DD-PBE0 on HSE06 geometries run on monoclinic hafnium(IV) oxide, nitrogen dopant on an oxygen site, charge 0, spin 1/2, on the O site with 3 Hf at a mean 2.08 Å, about C1 symmetry, nucleus: Hf with 6 O at 2.03 to 2.25 Å and 1 N at 2.18 Å, 2.18 Å from the atom with the most spin (remark: this charge is never the stable one) finished: Voronoi atomic spin population ρ = -0.005 electrons
PBEsol on HSE06 geometries run on rutile SnO2 in P42/mnm, Mg on Sn's site, charge +1, spin 3/2, about Cs symmetry, nucleus: Sn with 6 O at 2.02 to 2.20 Å, 2.2 Å from the atom with the most spin, mean of 2 alike (remark: a lower, rearranged state exists; the ground state is unsure; not a gapped ground state in this method) finished: Voronoi atomic spin population ρ = -0.006 electrons